Calculated properties

According to r2SCAN, for the best-conducting or the mean polarisation, ordered Sr₀.₅Ca₀.₅Cu in P6₃mc has an energy of the lowest plasmon for the best-conducting or the mean polarisation of 7.98 eV.
At the r2SCAN, for the best-conducting or the mean polarisation level, LiCdGa in Cmcm shows an energy of the lowest plasmon for the best-conducting or the mean polarisation of 11.14 eV.
According to r2SCAN, for the best-conducting or the mean polarisation, PtGaAl in P4₂/mmc has an energy of the lowest plasmon for the best-conducting or the mean polarisation of 16.77 eV.
According to r2SCAN, for the best-conducting or the mean polarisation, Th2RuI2 in P-3m1 has an energy of the lowest plasmon for the best-conducting or the mean polarisation of 14.80 eV.
According to r2SCAN, for the best-conducting or the mean polarisation, Hf₃ZrCN₃ in Pm3̄m has an energy of the lowest plasmon for the best-conducting or the mean polarisation of 2.83 eV.
At the r2SCAN+rVV10, for the best-conducting or the mean polarisation level, YNi₂Ge₂ in I4/mmm shows an energy of the lowest plasmon for the best-conducting or the mean polarisation of 17.15 eV.
According to r2SCAN, for the best-conducting or the mean polarisation, HfTe₃ (hafnium tritelluride) in Cmcm has an energy of the lowest plasmon for the best-conducting or the mean polarisation of 17.96 eV.
According to r2SCAN+rVV10, for the best-conducting or the mean polarisation, CaRh2Si2 in I4/mmm has an energy of the lowest plasmon for the best-conducting or the mean polarisation of 15.54 eV.
At the r2SCAN, for the best-conducting or the mean polarisation level, CsCl-type ScPt shows an energy of the lowest plasmon for the best-conducting or the mean polarisation of 2.63 eV.
According to r2SCAN, for the best-conducting or the mean polarisation, NaSrHg₂ in Fm3̄m has an energy of the lowest plasmon for the best-conducting or the mean polarisation of 2.92 eV.
At the PBEsol, for the best-conducting or the mean polarisation level, BaTaO₃ in Pm3̄m (wavelength: 633, thickness: 200) shows an energy of the lowest plasmon for the best-conducting or the mean polarisation of 1.94 eV.
At the r2SCAN, for the best-conducting or the mean polarisation level, YSbTe in P4/nmm shows an energy of the lowest plasmon for the best-conducting or the mean polarisation of 16.37 eV.